Formula; Symmetry; Theory; Remark; Result
Cl6 O1 Sr4; P63mc; r²SCAN+rVV10; -; "upper limit of the energy barrier to polarisation reversal 119 meV per atom; upper bound on the polar well depth 119 meV per atom; upper bound on the theoretical polarization switching field 252 MV/cm; nonpolar reference energy per atom above the polar state 119 meV per atom"
gaudefroyite (Ca4Mn3O3(BO3)3(CO3)); -; r²SCAN+U; -; upper limit of the energy barrier to polarisation reversal 389 meV per atom
Co1 Cu2 S4 Si1; Pmn21; r²SCAN; -; "upper limit of the energy barrier to polarisation reversal 264 meV per atom; upper bound on the polar well depth 264 meV per atom; upper bound on the theoretical polarization switching field 72.3 MV/cm; nonpolar reference energy per atom above the polar state 264 meV per atom"
Pr4NS3Cl3; P63mc; r²SCAN; 4f levels left out; "upper limit of the energy barrier to polarisation reversal 218 meV per atom; upper bound on the polar well depth 218 meV per atom; nonpolar reference energy per atom above the polar state 218 meV per atom"